{"formula": "tetragonal BiCuBr₄", "sg": "I4₁/a, tetragonal", "case": "(110) face", "xc": "DFT-r2SCAN", "surface energy [J/m2]": 0.12}
{"formula": "monoclinic Cd₃In₃As₂PSe₃", "sg": "Cm, monoclinic", "xc": "an optimally tuned hybrid (PBE-based, with a spin-orbit correction)", "computed excess of the least direct gap over the band gap, by the optimally tuned hybrid [eV]": 0.00}
{"formula": "hexagonal CdS", "sg": "P6₃/mmc, hexagonal", "xc": "r2SCAN+rVV10", "shear modulus [GPa]": 20, "Young's modulus [GPa]": 55, "experimental value": "CdS (P63mc): shear modulus 15 GPa, Young's modulus 45 GPa"}
{"formula": "Ca2Pt(OH)2S2", "sg": "C2/m", "xc": "DFT-r2SCAN", "bulk modulus [GPa]": 50}
{"formula": "trigonal Ba₁₂Pd₂₃B", "sg": "P3m1, trigonal", "case": "species: H2 O2", "xc": "DFT-r2SCAN", "energy given off on taking up H2 [eV per molecule]": 1.13, "mass that the first step takes up as H2 [%]": 0.04, "energy given off on taking up O2 [eV per molecule]": 9.95, "mass that the first step takes up as O2 [%]": 0.7}
{"formula": "eta-AuSn4", "sg": "Ccce", "case": "(111) surface", "xc": "DFT-r2SCAN", "work function [eV]": 4.22}
{"formula": "CuGaAl", "sg": "R-3m", "case": "(0001) surface", "xc": "DFT-r2SCAN", "surface energy [J/m2]": 0.99}
{"formula": "hexagonal Co₃Ni₂BeGe₃", "sg": "P6₃/mcm, hexagonal", "xc": "DFT-r2SCAN", "remark": "the magnetic order is undecided", "largest atomic moment [μB]": 0.80, "magnetisation [T]": 0.27, "size of the spin polarisation at Fermi level [%]": 24, "lead of parallel spins over the best other order [meV per magnetic atom]": 1}
{"formula": "orthorhombic CuHgPS₄", "sg": "Pna2₁, orthorhombic", "xc": "DFT-r2SCAN", "formation energy [eV/atom]": -0.28}
{"formula": "rhombohedral PbCd₂Br₆", "sg": "R-3m, rhombohedral", "xc": "r2SCAN+rVV10", "bulk modulus [GPa]": 19}
{"formula": "triclinic Cs₈Mo₃AsO₁₆", "sg": "P-1, triclinic", "xc": "r2SCAN+U", "computed band gap [eV]": 4.41}
{"formula": "monoclinic SrAlTaO₅", "sg": "C2/c, monoclinic", "xc": "HSE06, of the electrons alone, at long wavelengths", "birefringence": 0.053, "refractive index": 1.861}
{"formula": "CuHgZnBeAlTe5", "sg": "C2", "case": "(101) surface", "xc": "r2SCAN+rVV10", "ionization potential [eV]": 5.18}
{"formula": "triclinic La₆PtBr₁₀", "sg": "P-1, triclinic", "xc": "the study of doping limits (r2SCAN+rVV10, against HSE06's band edges)", "p-type doping limit above the valence-band top [eV]": -0.36}
{"formula": "monoclinic ordered Mg₀.₂Cd₀.₈BeSe₁.₅S₀.₅", "sg": "Pc, monoclinic", "case": "(20-1) face", "xc": "r2SCAN+rVV10", "surface energy [J/m2]": 0.54}
{"formula": "monoclinic Ag₃SiO₄", "sg": "C2/c, monoclinic", "xc": "DFT-r2SCAN", "density [g/cm³]": 6.43, "energy above competing phases [meV/atom]": 15, "cohesive energy [eV/atom]": 4.30, "states at Fermi level [per eV per atom]": 0.43}